First-principles data

PBEsol on r²SCAN geometries run on zinc in place of an ruthenium atom in amorphous Ru50Zr50, mean over sites (remark: not checked against measurements; a learned potential made the glass) finished: ΔE_sub, reference: bulk Zn, bulk Ru = -0.05 eV
PBEsol on HSE06 geometries run on ordered Hf0.5Zr0.5O2 (#7), pair made of a N dopant on an O site and an Y dopant on a Zr site, polar orthorhombic phase, Hf and Zr in alternate (001) planes, charge +3, spin 1/2, on the O site with 1 Hf and 2 Zr at a mean 2.11 Å, about C1 symmetry, nucleus: O with 2 Hf at 2.06 to 2.36 Å and 2 Zr at 2.16 to 2.22 Å, 3.5 Å from the atom with the most spin finished: isotropic hyperfine parameter a for ¹⁷O = -2.85 MHz, uniaxial hyperfine constant b of the oxygen-17 nucleus (A∥ = a + 2b) = -1.93 MHz, net spin within the atom's Voronoi cell = 0.011 electrons
r²SCAN run on Cu(100), with half a layer of Cl in fourfold hollows (c(2×2)), recoil ejection of Cu from the surface, kick along the outward normal to the Cu atom, which has 8 Cu-Cu and 2 Cu-Cl bonds to the surface and lies 1.66 Å below the highest atom, 1.01 nm² cell at 0 K finished: pre-kick average length of its Cu-Cu surface bonds = 2.53 Å, average Cu-Cl bond length to the surface before the kick = 2.44 Å, initial Bader charge of the Cu recoil atom = 0.25 e, mean Bader charge ⟨q_Cl⟩ of its bonding partners before the recoil = -0.53 e, mean Bader charge ⟨q_Cu⟩ of its bonding partners before the recoil = 0.13 e
r²SCAN-D4/SMD//B3LYP-D4 run on aqueous-phase rupture of the Si–O linkage by HF in aluminum silicate modeled as the cluster Si(OH)3-OAl(OH)2(H2O), 3 further explicit waters, etchant at 1 mol/L, associative path (remark: this method missed its lab check; the metal has fewer neighbors than in many solids, so may react far more easily than its film; the metal may hold too few waters; forms with a further bridge, which can be much lower, were left out) finished: Gibbs free energy barrier at 25 °C (largest rise from the reactants or any preceding minimum) = 41.4 kJ mol⁻¹, common logarithm of the transition-state theory (TST) rate per bond per second in 1 molar etchant at 25 °C = 5.5
optB88-vdW//rev-vdW-DF2 run on reaction Al(C2H5)(MeCp)* → Al(C2H5)* + (MeCp)* on Al-terminated D023-ZrAl3(110) (remark: this method puts whole depositions too far uphill) finished: reaction energy at infinite separation of the adsorbed species = -0.22 eV
PBEsol on HSE06 geometries run on baddeleyite (zirconia), pair made of a Ga dopant on a Zr site and a La dopant on a Zr site, charge -1, spin 1/2, about C1 symmetry, nucleus: Zr with 7 O at 2.07 to 2.22 Å, 2.18 Å from the atom with the most spin (remark: this charge is never the stable one) finished: ⁹¹Zr quadrupole coupling constant CQ = -19.6 MHz, net spin within the atom's Voronoi cell = -0.005 electrons
PBEsol ΔSCF on r²SCAN+rVV10 geometries run on clean amorphous InGaZnO4 surface, C atom (in C6H18N3Si; bonded to 3 H and N; C-N 1.45 Å; one of 5 alike) of reacted SiH(NMe2)3 (split into C6H18N3Si (on O and Zn) and H (on Ga)), coverage 0.86 per nm² (remark: not checked against measurements; one small patch, and a learned potential made the glass; other products may be lower) finished: C 1s core-level shift (CLS) referenced to C with 3 H and one N as bonded neighbors in the free tris(dimethylamino)silane (3DMAS) molecule = 0.60 eV
r²SCAN on HSE06 geometries run on hexagonal gallium nitride, pair made of a Mg dopant on a Ga site and a Zn dopant on a Ga site, charge -1, spin 1/2, about C1 symmetry, nucleus: Ga with 4 N at 1.92 to 1.96 Å, 3.64 Å from the atom with the most spin finished: nuclear quadrupole coupling constant (NQCC) of gallium-69 = -7.78 MHz, net spin within the atom's Voronoi cell = -0.002 electrons
HSE06 on r²SCAN geometries run on a-InZnO (In:Zn = 5:1), In atom (bonded to 5 O; 3.97 Å from the defect) (the lower in coupling of 2 such) at an O vacancy holding one H (charge +1; as H on metal; the missing O was bonded to 3 In and 1 Zn; nearest metals In at 1.8 Å, In at 2.0 Å, Zn at 2.2 Å, In at 2.4 Å and In at 3.4 Å) (remark: such values missed their lab check, which had only other elements; a learned potential made the glass; includes a lasting rearrangement of the glass) finished: indium-115 quadrupolar coupling C_Q = -203 MHz
ωB97X-D3(BJ) run on protolysis reaction ReF6(g) + CH3CH(CH3)OH(g) → Re(CH3CH(CH3)O)F5(g) + HF(g) finished: reaction entropy change ΔS at 298 K and a pressure of 1 bar = -23.1 J/(mol K), change in zero-point energy on reaction = -2.7 kJ mol⁻¹
LDA run on wurtzite Zn0.67Mg0.33O with titanium substituted on 4.17% of cation sites and a compensating cation-vacancy concentration of 4.17% of cation sites, stress-free, one quasi-random Zn28Mg16Ti2O48 cell (remark: not checked against measurements) finished: stiffened longitudinal acoustic velocity along c = 5.77 km/s
PBEsol ΔSCF on r²SCAN+rVV10 geometries run on fluorinated anatase TiO2(101), with 5.2 terminal F and 5.2 bridging F per nm², C atom (bonded to H and 2 O) of intact adsorbed HCOOH, coverage 0.86 per nm² (remark: not checked against measurements; less sure, as electrons probably drifted into a level that the hole pulls down) finished: C 1s core-level shift relative to C bonded to H and 2 O in gas-phase HCOOH = 0.14 eV
HSE06-D3(BJ)//r²SCAN+rVV10 run on amorphous Si2N2O with 1.7 NH2, 3.4 OH and 3.4 NH per nm², reaction NH2* + MeOH → OMe* + NH3 (surface group's replacement), 1.18 nm² cell (remark: not checked against measurements; a more strongly bound state lies off this path; its edge-sharing tetrahedra may be unusually reactive; one patch of a glass that a learned potential made; the gas binds more strongly elsewhere, from where a barrier would be higher) finished: Ea (from the adsorbed state) = 1.21 eV
r²SCAN+rVV10 run on W(110)-(2×1)-O with O in threefold hollows at half-monolayer coverage, band of the symmetric N-C stretch of CH3 bonded to N (one mode per cell) at the reacting site after the step SiMe3(NMe2) → SiMe3* + NMe2*, 1.1 nm² cell (remark: such values missed their lab check in r2SCAN+rVV10; the product may have lower forms) finished: harm. freq. = 918 cm^-1
HSE run on MgO (magnesium oxide) (#225), pair made of a Ga dopant on a Mg site and a vacant Mg site, charge 0, spin 1/2, about Cs symmetry, nucleus: O with 5 Mg at 2.13 to 2.23 Å, with the most spin (remark: HSE06, which gave the structure, may spread the hole too far) finished: ¹⁷O principal hyperfine coupling constant (smallest in magnitude) = 68.3 MHz, intermediate-magnitude principal value of the ¹⁷O hyperfine tensor = 68.3 MHz, ¹⁷O principal hyperfine coupling constant (largest in magnitude) = -278 MHz, core correction A1c to the ¹⁷O Fermi-contact hyperfine coupling = 97.0 MHz
rev-vdW-DF2//r²SCAN+rVV10 run on β-Si3N4(0001) with 6.0 NH2 and 6.0 NH per nm², reaction N-Ta(NtBu)(NEt2)2* + N2H4 → N-Ta(NtBu)(NEt2)(NHNH2)* + HNEt2 (co-reactant's ligand exchange; following N-H* + Ta(NtBu)(NEt2)3 → N-Ta(NtBu)(NEt2)2* + HNEt2; the grafted Ta is bonded to one NH of the surface), 1.50 nm² cell (remark: not checked against measurements) finished: adsorption energy E_ads of the reactant (negative = exothermic) = -0.48 eV, ΔE from infinitely separated reactants to infinitely separated products = -0.31 eV, reaction energy ΔEr before product desorption, referenced to the separated reactants = 0.03 eV